According to PET-MAD-S 1.6+D3(BJ) (machine-learned potential), Hf3S5Te (P31m, #157) has a minimum optical phonon frequency ω_min at the Γ point (imaginary modes negative) of 62.14 cm-1.
According to PET-OMat-S (machine-learned potential), ZnAuLaSb2 (P3m1, #156) has a minimum optical phonon frequency ω_min at the Γ point (imaginary modes negative) of 51.75 cm-1.
At the GGA-PBEsol level, PdTiSi2 (Pmmm, #47) shows a minimum optical phonon frequency ω_min at the Γ point (imaginary modes negative) of 88.74 cm-1.
At the MACE-MPA-0 (machine-learned potential) level, AlGa4As5 (I-4, #82) (ε_biax = +1% in the (001) plane) shows a minimum optical phonon frequency ω_min at the Γ point (imaginary modes negative) of 84.34 cm-1.
At the Stillinger-Weber (force field) level, Hg2Cd2S3Se (Pm, #6) shows a minimum optical phonon frequency ω_min at the Γ point (imaginary modes negative) of 59.16 cm-1.
At the GGA-PBEsol level, Al4MnPd5 (P4/mmm) (remark: not the ground state) shows a minimum optical phonon frequency ω_min at the Γ point (imaginary modes negative) of 64.87 cm-1.
According to PET-OMat-S (machine-learned potential), Pt2Al3 (P-3m1) (-1.2% uniaxial strain along [0001]) has a minimum optical phonon frequency ω_min at the Γ point (imaginary modes negative) of 106.5 cm-1.
According to PET-OMat-S+D3(BJ) (machine-learned potential), Ga3InTe2Se2 (Cm, #8) has a minimum optical phonon frequency ω_min at the Γ point (imaginary modes negative) of 36.75 cm-1.
At the HSE06 level, Pt3GdGe (P4mm, #99) shows a minimum optical phonon frequency ω_min at the Γ point (imaginary modes negative) of 71.90 cm-1.
At the SevenNet-l3i5 (machine-learned potential) level, NaAgO2 (Cmcm) shows a minimum optical phonon frequency ω_min at the Γ point (imaginary modes negative) of 46.02 cm-1.
At the GGA-PBEsol level, KYIn2Cl6 (R3) shows a minimum optical phonon frequency ω_min at the Γ point (imaginary modes negative) of 45.43 cm-1.
According to MACE-MPA-0 (machine-learned potential), AgCuY2Sr2O8 (Amm2, #38) has a minimum optical phonon frequency ω_min at the Γ point (imaginary modes negative) of -174.8 cm-1.
At the r²SCAN level, AlCo4W (F-43m, #216) (remark: doubtful) shows a minimum optical phonon frequency ω_min at the Γ point (imaginary modes negative) of -92.96 cm-1.
At the SevenNet-0 (machine-learned potential) level, Sn3Pb4Se7 (R3m, #160) shows a minimum optical phonon frequency ω_min at the Γ point (imaginary modes negative) of -32.25 cm-1.
At the GGA-PBEsol level, Pb2Mn2Ba (I4/mmm, #139) shows a minimum optical phonon frequency ω_min at the Γ point (imaginary modes negative) of -27.96 cm-1.
According to HSE06, GaAuHf (P-62m, #189) has a minimum optical phonon frequency ω_min at the Γ point (imaginary modes negative) of 37.23 cm-1.
According to HSE06, GaCoRuZr (F-43m, #216) has a minimum optical phonon frequency ω_min at the Γ point (imaginary modes negative) of 195.1 cm-1.
According to optPBE-vdW, LiSeAsTe (Cm, #8) has a minimum optical phonon frequency ω_min at the Γ point (imaginary modes negative) of 51.38 cm-1.
According to HSEsol, Ni2TaAl (P4/mmm, #123) has a minimum optical phonon frequency ω_min at the Γ point (imaginary modes negative) of 143.5 cm-1.
At the SevenNet-0 (machine-learned potential) level, Na3LiS4 (Amm2) (remark: doubtful: it relaxed to a cell whose proportions differ from the given one's by over 8%) shows a minimum optical phonon frequency ω_min at the Γ point (imaginary modes negative) of -34.69 cm-1.
At the rev-vdW-DF2 level, WTiS4 (P-6m2) shows a minimum optical phonon frequency ω_min at the Γ point (imaginary modes negative) of 29.21 cm-1.
According to PET-OMat-S (machine-learned potential), Ce2MnCuSi4 (Amm2) has a minimum optical phonon frequency ω_min at the Γ point (imaginary modes negative) of 62.17 cm-1.
At the GGA-PBEsol level, Mn2WMgB4 (Pmmm, #47) shows a minimum optical phonon frequency ω_min at the Γ point (imaginary modes negative) of 111.1 cm-1.
At the MACE-MPA-0 (machine-learned potential) level, PdPtTi2 (Pm) (remark: doubtful) shows a minimum optical phonon frequency ω_min at the Γ point (imaginary modes negative) of 73.76 cm-1.